compound & space group & case & functional & remark & result \\
\hline
Al2 C2 Nb3 Ti1 & P3m1, trigonal & - & PBEsol & - & density of states within about 0.4 eV of the Fermi level 0.360 states/eV per atom \\
WMoRu6 & Amm2 & under -4.5% of biaxial strain in the (11-20) plane & r2SCAN & - & density of states within about 0.4 eV of the Fermi level 0.869 states/eV per atom \\
Pd5Au3 & I4/mmm & - & r2SCAN & doubtful & density of states within about 0.4 eV of the Fermi level 0.810 states/eV per atom \\
Pt3 Se5 Te1 & P3m1, trigonal & Bi incorporated on the Se sublattice (site 3 of 5), site fraction 1/20 & PBE+D3(BJ) & - & density of states within about 0.4 eV of the Fermi level 0.325 states/eV per atom \\
GeSi3C3Sn & P3m1 & neutral Sn interstitial, 32-atom cell & vdW-DF & doubtful: the average over energy may be far from the value at the Fermi level itself, and can even change the other way & density of states within about 0.4 eV of the Fermi level 0.137 states/eV per atom \\
1T-PtSe2 & P-3m1 & neutral Se vacancy, under +1.6% of biaxial strain in the (0001) plane, 27-atom cell & GFN1-xTB (tight binding) & - & density of states within about 0.4 eV of the Fermi level 0.469 states/eV per atom \\
1T-TiS$_{2}$ & - & neutral S self-interstitial, +1.5% biaxial strain in the (0001) plane, 27-atom supercell & PBE+D3(BJ) & doubtful: the average over energy may be far from the value at the Fermi level itself, and can even change the other way & density of states within about 0.4 eV of the Fermi level 0.211 states/eV per atom \\
Ba2 O6 Sn1 Ta1 & Fm$\bar{3}$m, cubic & - & WC & - & density of states within about 0.4 eV of the Fermi level 0.174 states/eV per atom \\
Ag3 Au1 Mg4 & Im$\bar{3}$m, cubic & - & PBEsol & - & density of states within about 0.4 eV of the Fermi level 0.289 states/eV per atom; highest zone-centre vibration of the computed cell 259.7 cm⁻¹; energy of mixing from MgAu and MgAg in the Pm-3m structure -4.113 meV/atom \\
As1 In3 N1 P1 & P3m1, trigonal & S incorporated on the P sublattice, site fraction 1/4 & LDA & - & density of states within about 0.4 eV of the Fermi level 0.122 states/eV per atom \\
Ag3 Au1 Cu8 Sn4 & Cm, monoclinic & - & PBE & - & density of states within about 0.4 eV of the Fermi level 0.302 states/eV per atom \\
Hf1 N2 Zr1 & C2/m, monoclinic & - & r2SCAN & - & density of states within about 0.4 eV of the Fermi level 0.301 states/eV per atom \\